Calculated properties

Compound & Symmetry & Theory & Result \\
\hline
CsMgTaO$_4$ & I-4 & r2SCAN meta-GGA & crystal density 4.32 g cm⁻³; E$_{compound}$ − E$_{competing}$ phases 55 meV per atom; cohesive energy E$_c$ 5.93 eV/atom \\
Zr$_6$Ag$_5$ & I4/mmm & r2SCAN meta-GGA & volume per atom 21 Å^3/atom \\
Li$_2$NiF$_6$ & P4$_2$/mnm & r2SCAN+U & net magnetic moment μ 0.0 μB per atom \\
Th$_3$RuPt$_2$Al$_3$ & P-62m & r2SCAN meta-GGA & volume per atom 21 Å^3/atom \\